Formula	Space group	Case	Functional	Remark	Heat of formation [eV/atom]	expt.
LaSCl	P4/nmm	-	HSE	doubtful: it includes the strain energy of another functional's geometry	-2.44	-
rutile-type CuF2	P4_2/mnm	-	vdW-DF-cx	doubtful: it includes the strain energy of another functional's geometry	-1.52	CuF2 (P21/c): formation enthalpy = -542.7 kJ/mol (298 K)
Ag2AsPSe2	Pmn2_1	m/n superlattice, m = 2, n = 2	HSE	doubtful: it includes the strain energy of another functional's geometry	-0.11	-
RuWCo2	P2/m	m/n superlattice, m = 4, n = 4	PET-OMat-S (machine-learned potential)	-	0.06	-
Hg2ZnCdS4	Cm	m/n superlattice, m = 1, n = 1	r²SCAN	-	-0.53	-
PtAuAg2	P-3m1	m/n superlattice, m = 3, n = 3	MACE-MPA-0 (machine-learned potential)	-	-0.03	-
Hf2I5Br	Amm2	-	TM	doubtful: it includes the strain energy of another functional's geometry	-1.20	-
CoPdMnNi	R-3m	m/n superlattice, m = 2, n = 2	SevenNet-l3i5 (machine-learned potential)	-	0.12	-
CsMnBr3	P6_3/mmc	-	r²SCAN	not the ground state	-1.74	-
CuPtCo2O4	P2/m	m/n superlattice, m = 1, n = 1	WC	doubtful: it includes the strain energy of another functional's geometry	-0.89	-
Ta4CoNi	Cmme	m/n superlattice, m = 1, n = 1	SCAN+rVV10	-	-0.23	-
ScTiCuAl3	P-6m2	m/n superlattice, m = 2, n = 2	revTPSS	doubtful: it includes the strain energy of another functional's geometry	-0.36	-
CoIn2	I4/mcm	-	MACE-MPA-0 (machine-learned potential)	-	-0.01	-
Na2SrSeS	P-3m1	m/n superlattice, m = 4, n = 4	GGA-PBEsol	-	-1.46	-
AgLaPdPtAl2	P2/m	1 + 1 superlattice	optB88-vdW	doubtful: it includes the strain energy of another functional's geometry	-0.82	-
WNi3	P4/mmm	-	RPA@r²SCAN	-	0.09	-